DFT results

At the r2SCAN level, the (012) surface of CuBSeS (space group I212121) (ending in S over Cu2B2Se2, from the bulk band edges) shows an ionisation energy of 5.27 eV.
At the r2SCAN level, a (100)-oriented surface of TlEuMo₂O₈ (space group P4/nnc) (outermost layer 2 O, subsurface 2 O and TlEuMo₂, from the bulk band edges) shows an ionisation energy of 7.49 eV.
At the HSE06 level, a (100)-oriented surface of strontianite (SrCO₃) (space group Pnma) (outermost layer CO₃, subsurface 2 Sr, from the bulk band edges) shows an ionisation energy of 7.21 eV.
At the HSE06 level, the (0001) surface of La6MoO12 (space group R-3) (ending in 3 O over 3 O and 3 La, from the bulk band edges) shows an ionisation energy of 6.36 eV.